DFT results

HfAl$_2$O$_5$ in non-crystalline form, reaction Al-O + HF → Al-F + H-O of one molecule with one Al-O bond, one bond selected for low E$_{TS}$, r = 1.85 Å, CN(attacked Al) = 5 O, CN(leaving O) = 3 Al, θ(Al–O–Al) = 95° and 125° relative to the bond
functional: r²SCAN on r²SCAN+rVV10 geometries
remark: the same calculation in r2SCAN+rVV10 missed its lab check on reaction energies; a learned potential made the glass; other bonds change too; the search is unsure in glasses with a metal; the molecule falls apart with no barrier; the attacked bond doesn't fully break
net reaction energy E$_{rxn}$ (reference: molecule in vacuum and empty glass matrix, negative values favorable): -0.64 eV

Co(acac)2 adsorbed on Si-terminated CoSi2(111) precovered with 4.0 Si per nm², 1.49 nm² cell, acac: acetylacetonate
functional: optB88-vdW//rev-vdW-DF2
remark: the same calculation in rev-vdW-DF2 missed its lab check on clean surfaces; it binds differently on the clean surface
ΔE$_{ads}$ relative to the clean surface (positive = weaker adsorption): -0.31 eV

wurtzite-type AlN with lutetium substituted on 41.7% of the cation sites, σ = 0, monodomain, single SQS configuration, Al$_{28}$Lu$_{20}$N$_{48}$
functional: r²SCAN+rVV10
remark: not checked against measurements
stress-form piezoelectric constant (e33): 2.30 C/m2
stress-form piezoelectric constant (e31): -0.73 C/m2
stress-form piezoelectric constant (e15): -0.29 C/m2
effective thin-film piezoelectric coefficient e$_{31}$,f: -2.24 C/m2

In-Zn-O in the amorphous phase (In:Zn at. ratio 1:5), O atom (of a hydroxyl; neighbours Zn at 2.04 Å (which has 5 O), In at 2.14 Å (5 O), Zn at 2.14 Å (4 O); H at 1.017 Å; 1.02 Å from the defect) at interstitial H (charge -1; as a hydroxyl; nearest metals Zn at 2.3 Å, Zn at 2.3 Å, In at 2.5 Å, Zn at 2.6 Å and Zn at 2.6 Å)
functional: HSE06 on r²SCAN geometries
remark: such values missed their lab check; a learned potential made the glass; it may ionize in a larger cell; metals trap two of the electrons, and in HSE06 such forms are almost never as stable as charge +1; includes a lasting rearrangement of the glass; the sign means little, as η is near 1
¹⁷O quadrupolar coupling constant C_Q: -3.13 MHz
electric-field-gradient (EFG) asymmetry η: 0.94